{"compound": "KAsF4", "space_group": "#5", "method": "PET-MAD-S 1.6 (machine-learned potential)", "shear modulus (Hill average) [GPa]": 7.96, "Young's modulus (Hill average) [GPa]": 21.09, "Poisson's ratio (Hill average)": 0.324, "longitudinal speed of sound in a polycrystal [km/s]": 3.142, "transverse speed of sound in a polycrystal [km/s]": 1.602, "elastic Debye temperature [K]": 208.1}
{"compound": "Nb7V", "space_group": "#139", "method": "GFN1-xTB (tight binding)", "shear modulus (Hill average) [GPa]": 41.60, "Young's modulus (Hill average) [GPa]": 112.1, "elastic constant C11 [GPa]": 187.4, "elastic constant C12 [GPa]": 76.99, "elastic constant C13 [GPa]": 102.2, "elastic constant C33 [GPa]": 163.4}
{"compound": "NaCdP", "space_group": "#216", "method": "MACE-MPA-0 (machine-learned potential)", "shear modulus (Hill average) [GPa]": 27.12, "Young's modulus (Hill average) [GPa]": 69.04, "elastic constant C11 [GPa]": 90.09, "elastic constant C12 [GPa]": 30.89, "elastic constant C44 [GPa]": 25.59, "Poisson's ratio (Hill average)": 0.273}
{"compound": "CuNiP", "space_group": "P4/nmm", "method": "PET-OMat-S (machine-learned potential)", "shear modulus (Hill average) [GPa]": 14.15, "Young's modulus (Hill average) [GPa]": 41.15, "elastic constant C11 [GPa]": 192.8, "elastic constant C12 [GPa]": 110.6, "elastic constant C13 [GPa]": 124.5, "elastic constant C33 [GPa]": 272.5}
{"compound": "Al6As5N", "space_group": "P31m", "method": "PET-OMat-S+D3(BJ) (machine-learned potential)", "shear modulus (Hill average) [GPa]": 43.40, "Young's modulus (Hill average) [GPa]": 111.3, "highest zone-centre vibration of the computed cell [cm⁻¹]": 594.6, "energy of mixing from AlN and AlAs in the P63mc structure [meV/atom]": 87.16, "Poisson's ratio (Hill average)": 0.282, "Vickers hardness (empirical estimate) [GPa]": 6.554}
{"compound": "Pd2InGa", "space_group": "#123", "method": "MACE-MPA-0 (machine-learned potential)", "shear modulus (Hill average) [GPa]": 23.60, "Young's modulus (Hill average) [GPa]": 65.98, "elastic constant C11 [GPa]": 128.7, "elastic constant C12 [GPa]": 104.0, "elastic constant C13 [GPa]": 96.21, "elastic constant C33 [GPa]": 123.0}
{"compound": "MgAl2SeSTe2", "space_group": "#1", "method": "PBEsol", "shear modulus (Hill average) [GPa]": 17.38, "Young's modulus (Hill average) [GPa]": 44.47, "Poisson's ratio (Hill average)": 0.279, "longitudinal speed of sound in a polycrystal [km/s]": 3.846, "transverse speed of sound in a polycrystal [km/s]": 2.129}
{"compound": "B7NSb6", "space_group": "#146", "method": "PET-OMat-S+D3(BJ) (machine-learned potential)", "shear modulus (Hill average) [GPa]": 96.01, "Young's modulus (Hill average) [GPa]": 226.5, "elastic constant C11 [GPa]": 253.2, "elastic constant C12 [GPa]": 50.60, "elastic constant C13 [GPa]": 43.36, "elastic constant C33 [GPa]": 280.4}